First-principles data

Q: What does r2SCAN meta-GGA give for hexagonal TiVB$_4$ (P6/mmm)?
A: The net spin moment is 0.00 μB/atom.

Q: What does rev-vdW-DF2 give for orthorhombic PaTe$_5$ (Cmcm)?
A: The net spin moment is 0.00 μB/atom.

Task: estimate the r2SCAN+rVV10 result for trigonal Bi$_3$PdGe$_2$Sb$_3$O$_{18}$ (P312).
Answer: net spin moment 0.00 μB/atom

Task: estimate the r2SCAN+rVV10 result for tetragonal MgZnTe$_2$ (P$\bar{4}$m2).
Answer: net spin moment 0.00 μB/atom

Q: What does r2SCAN+rVV10 give for monoclinic (OF$_2$)(SF$_6$) (Cc)?
A: The net spin moment is 0.00 μB/atom.

Task: estimate the r2SCAN meta-GGA result for trigonal CsTi$_2$SbO$_6$ (P$\bar{3}$).
Answer: net spin moment 0.00 μB/atom

Task: estimate the r2SCAN meta-GGA result for cubic CoNiBe$_6$ (Fm$\bar{3}$m).
Answer: net spin moment 0.10 μB/atom

Q: What does r2SCAN meta-GGA give for monoclinic lanthanum orthotantalate (P2$_1$/c)?
A: The net spin moment is 0.00 μB/atom.